Simulation summary

Formula	Symmetry	System	measured	Theory	Computed band gap [eV]
Ge15PdSe8Te8	#1	-	-	DFT (r2SCAN)	0.00
cadmium pyroborate	#2	-	-	DFT (r2SCAN)	3.17
MnSeO3	Pnma	-	-	hybrid DFT (HSE06)	4.53
As2Se2Te	#12	start: r²SCAN	As2Se2Te (amorphous): optical gap 1.01 eV (optical absorption edge)	GW (G0W0@r2SCAN)	1.16